DFT results

Cs₂AgCl₇ (No. 139) by PBEsol → shear modulus (Hill average) 6.27 GPa, Young's modulus (Hill average) 16.49 GPa, elastic constant C11 23.66 GPa, elastic constant C12 18.87 GPa, elastic constant C13 2.92 GPa
Li₂BaAsP (No. 42) by r2SCAN → shear modulus (Hill average) 38.75 GPa, Young's modulus (Hill average) 89.73 GPa, energy of mixing from Li2BaAs2 and Li2BaP2 in the I4/mmm structure 7.772 meV/atom, Poisson's ratio (Hill average) 0.158, longitudinal speed of sound in a polycrystal 4.872 km/s, transverse speed of sound in a polycrystal 3.105 km/s
Mg4La5Al (P4/mmm) by PET-OMat-S (machine-learned potential) → shear modulus (Hill average) 18.84 GPa, Young's modulus (Hill average) 47.90 GPa, elastic constant C11 44.80 GPa, elastic constant C12 29.40 GPa, elastic constant C13 29.91 GPa, elastic constant C33 45.64 GPa
Ta₂AlO₆ (No. 136) by MACE-MPA-0 (machine-learned potential) → shear modulus (Hill average) 109.9 GPa, Young's modulus (Hill average) 285.3 GPa, elastic constant C11 316.7 GPa, elastic constant C12 204.4 GPa, elastic constant C13 168.7 GPa, elastic constant C33 407.7 GPa
Sn3SiGe4C8 (Fmm2) by PBEsol → shear modulus (Hill average) 123.0 GPa, Young's modulus (Hill average) 296.4 GPa, highest zone-centre vibration of the computed cell 778.7 cm⁻¹, energy of mixing from SiGeC2 and SnGeC2 in the P-4m2 structure 5.272 meV/atom, Poisson's ratio (Hill average) 0.205, Vickers hardness (empirical estimate) 18.57 GPa
CrRuIrGa (No. 216) by PET-OMat-S (machine-learned potential) (remark: not the ground state) → shear modulus (Hill average) 110.2 GPa, Young's modulus (Hill average) 285.8 GPa, elastic constant C11 339.7 GPa, elastic constant C12 180.7 GPa, elastic constant C44 137.2 GPa, Poisson's ratio (Hill average) 0.296
Ba4LaO5 (I4) by SevenNet-l3i5 (machine-learned potential) → shear modulus (Hill average) 25.14 GPa, Young's modulus (Hill average) 65.67 GPa, elastic constant C11 85.42 GPa, elastic constant C12 41.19 GPa, elastic constant C13 44.36 GPa, elastic constant C33 77.14 GPa
ordered Cd₀.₆Hg₀.₄Se₀.₂S₀.₈ (No. 44) by PET-MAD-S 1.6 (machine-learned potential) → shear modulus (Hill average) 13.91 GPa, Young's modulus (Hill average) 38.47 GPa, highest zone-centre vibration of the computed cell 274.4 cm⁻¹, energy of mixing from Cd3Hg2Se5 and Cd3Hg2S5 in the Imm2 structure 8.724 meV/atom, Poisson's ratio (Hill average) 0.383, longitudinal speed of sound in a polycrystal 3.511 km/s
Fe3CoPt2Ni6 (Pm) by EAM (force field) → shear modulus (Hill average) 56.82 GPa, Young's modulus (Hill average) 154.3 GPa, highest zone-centre vibration of the computed cell 299.6 cm⁻¹, energy of mixing from FePtNi2 and FeCoNi2 in the Pm structure 1.534 meV/atom, Poisson's ratio (Hill average) 0.358, longitudinal speed of sound in a polycrystal 4.673 km/s
Cd₂ZnS₂Te (No. 8) by Stillinger-Weber (force field) → shear modulus (Hill average) 32.28 GPa, Young's modulus (Hill average) 82.89 GPa, Poisson's ratio (Hill average) 0.284, longitudinal speed of sound in a polycrystal 4.548 km/s, transverse speed of sound in a polycrystal 2.497 km/s, elastic Debye temperature 280.6 K
Ca₂MgTe₂S (No. 71) by SevenNet-0 (machine-learned potential) → shear modulus (Hill average) 22.04 GPa, Young's modulus (Hill average) 56.50 GPa, highest zone-centre vibration of the computed cell 240.0 cm⁻¹, Poisson's ratio (Hill average) 0.281, longitudinal speed of sound in a polycrystal 4.342 km/s, transverse speed of sound in a polycrystal 2.394 km/s
chalcopyrite CdGeP₂ (No. 122) by HSE06 → shear modulus (Hill average) 40.12 GPa, Young's modulus (Hill average) 102.1 GPa, elastic constant C11 114.3 GPa, elastic constant C12 54.45 GPa, elastic constant C13 58.10 GPa, elastic constant C33 102.4 GPa
ordered Ga₀.₇₅Al₀.₂₅P₀.₇₅As₀.₂₅ (No. 6) by r2SCAN → shear modulus (Hill average) 53.24 GPa, Young's modulus (Hill average) 132.0 GPa, Poisson's ratio (Hill average) 0.240, Vickers hardness (empirical estimate) 8.039 GPa, longitudinal speed of sound in a polycrystal 6.228 km/s, transverse speed of sound in a polycrystal 3.643 km/s
NbMoCo₂Si₂ (No. 31) by PET-OMat-S (machine-learned potential) → shear modulus (Hill average) 120.4 GPa, Young's modulus (Hill average) 305.9 GPa, highest zone-centre vibration of the computed cell 431.1 cm⁻¹, energy of mixing from NbCoSi and MoCoSi in the Pnma structure -5.808 meV/atom, Poisson's ratio (Hill average) 0.271, longitudinal speed of sound in a polycrystal 7.050 km/s
Co3NiB4 (Cm) by MACE-MPA-0 (machine-learned potential) → shear modulus (Hill average) 114.3 GPa, Young's modulus (Hill average) 298.1 GPa, highest zone-centre vibration of the computed cell 683.6 cm⁻¹, energy of mixing from CoB and NiB in the Cmcm structure 1.443 meV/atom, Poisson's ratio (Hill average) 0.304, longitudinal speed of sound in a polycrystal 7.438 km/s
Sc3RhAu2 (P4/mmm) by PET-OMat-S (machine-learned potential) → shear modulus (Hill average) 39.99 GPa, Young's modulus (Hill average) 107.4 GPa, elastic constant C11 151.5 GPa, elastic constant C12 98.70 GPa, elastic constant C13 93.55 GPa, elastic constant C33 151.6 GPa
BaSr₈Ca₄ (No. 87) by SevenNet-l3i5 (machine-learned potential) → shear modulus (Hill average) 5.83 GPa, Young's modulus (Hill average) 15.27 GPa, elastic constant C11 18.06 GPa, elastic constant C12 10.78 GPa, elastic constant C13 11.43 GPa, elastic constant C33 16.75 GPa
BaPt₂In (No. 194) by PBEsol → shear modulus (Hill average) 25.08 GPa, Young's modulus (Hill average) 66.23 GPa, elastic constant C11 136.6 GPa, elastic constant C12 69.21 GPa, elastic constant C13 22.05 GPa, elastic constant C33 86.55 GPa
Sc₅AgSe₈ (No. 216) by PET-OMat-S (machine-learned potential) → shear modulus (Hill average) 14.53 GPa, Young's modulus (Hill average) 40.23 GPa, elastic constant C11 70.18 GPa, elastic constant C12 52.00 GPa, elastic constant C44 19.89 GPa, highest zone-centre vibration of the computed cell 286.7 cm⁻¹
Mn₂ZnC (No. 160) by MACE-MPA-0 (machine-learned potential) → shear modulus (Hill average) 76.82 GPa, Young's modulus (Hill average) 188.6 GPa, elastic constant C11 223.9 GPa, elastic constant C12 69.91 GPa, elastic constant C13 65.06 GPa, elastic constant C33 194.4 GPa
Co₃Cu₄ (No. 166) by EAM (force field) → shear modulus (Hill average) 58.90 GPa, Young's modulus (Hill average) 154.4 GPa, elastic constant C11 244.7 GPa, elastic constant C12 99.22 GPa, elastic constant C13 71.93 GPa, elastic constant C33 249.7 GPa
ZrGeO₄ (No. 125) by HISS → shear modulus (Hill average) 105.4 GPa, Young's modulus (Hill average) 278.4 GPa, highest zone-centre vibration of the computed cell 843.1 cm⁻¹, Poisson's ratio (Hill average) 0.321, longitudinal speed of sound in a polycrystal 8.014 km/s, transverse speed of sound in a polycrystal 4.115 km/s
VMo₄Ir₅ (No. 123) by PET-OMAD-S (machine-learned potential) → shear modulus (Hill average) 158.0 GPa, Young's modulus (Hill average) 403.6 GPa, elastic constant C11 578.5 GPa, elastic constant C12 104.0 GPa, elastic constant C13 218.3 GPa, elastic constant C33 475.8 GPa
BeZnS₂ (No. 26) by PET-OMAD-S (machine-learned potential) → shear modulus (Hill average) 44.93 GPa, Young's modulus (Hill average) 114.3 GPa, Poisson's ratio (Hill average) 0.272, longitudinal speed of sound in a polycrystal 6.432 km/s, transverse speed of sound in a polycrystal 3.597 km/s, elastic Debye temperature 467.7 K
ordered Al₀.₇₅Ga₀.₂₅Sb₀.₅As₀.₅ (No. 38) by PBEsol (remark: doubtful: two programs disagree under PBEsol) → shear modulus (Hill average) 19.55 GPa, Young's modulus (Hill average) 52.54 GPa, Poisson's ratio (Hill average) 0.344, Vickers hardness (empirical estimate) 2.953 GPa, longitudinal speed of sound in a polycrystal 4.448 km/s, transverse speed of sound in a polycrystal 2.171 km/s
CdZn3S2Se2 (Cm) by PET-OMat-S (machine-learned potential) → shear modulus (Hill average) 25.57 GPa, Young's modulus (Hill average) 66.78 GPa, Poisson's ratio (Hill average) 0.306, longitudinal speed of sound in a polycrystal 4.400 km/s, transverse speed of sound in a polycrystal 2.326 km/s, elastic Debye temperature 271.0 K
Cs4K4TeSe3 (I4mm) by PBEsol → shear modulus (Hill average) 6.42 GPa, Young's modulus (Hill average) 16.90 GPa, highest zone-centre vibration of the computed cell 156.0 cm⁻¹, energy of mixing from CsKSe and CsKTe in the P4/nmm structure 6.316 meV/atom, Poisson's ratio (Hill average) 0.316, longitudinal speed of sound in a polycrystal 2.564 km/s
Ca2MnO3 (Immm) by HSE06 → shear modulus (Hill average) 72.99 GPa, Young's modulus (Hill average) 183.7 GPa, largest spin moment on one atom 4.488 μB, Poisson's ratio (Hill average) 0.258, longitudinal speed of sound in a polycrystal 7.517 km/s, transverse speed of sound in a polycrystal 4.292 km/s
ordered Cu₂Si₀.₅Ge₀.₅S₃ (No. 1) by MACE-MPA-0 (machine-learned potential) → shear modulus (Hill average) 29.76 GPa, Young's modulus (Hill average) 78.48 GPa, highest zone-centre vibration of the computed cell 483.0 cm⁻¹, energy of mixing from Cu2SiS3 and Cu2GeS3 in the Cc structure 0.053 meV/atom, Poisson's ratio (Hill average) 0.319, longitudinal speed of sound in a polycrystal 5.186 km/s
Rb₂Co₂NiS₄ (No. 69) by PBEsol → shear modulus (Hill average) 10.30 GPa, Young's modulus (Hill average) 27.37 GPa, largest spin moment on one atom 0.898 μB, Poisson's ratio (Hill average) 0.329, longitudinal speed of sound in a polycrystal 3.136 km/s, transverse speed of sound in a polycrystal 1.584 km/s
ordered Li₂Ta₀.₅Nb₀.₅VS₄ (No. 44) by MACE-MPA-0 (machine-learned potential) → shear modulus (Hill average) 41.86 GPa, Young's modulus (Hill average) 103.0 GPa, highest zone-centre vibration of the computed cell 361.8 cm⁻¹, energy of mixing from Li2NbVS4 and Li2TaVS4 in the P-6m2 structure 0.090 meV/atom, Poisson's ratio (Hill average) 0.231, longitudinal speed of sound in a polycrystal 5.228 km/s
Hf₃Nb₃Sn₂ (No. 148) by MACE-MPA-0 (machine-learned potential) → shear modulus (Hill average) 55.60 GPa, Young's modulus (Hill average) 142.8 GPa, elastic constant C11 180.4 GPa, elastic constant C12 68.13 GPa, elastic constant C13 79.62 GPa, elastic constant C33 176.3 GPa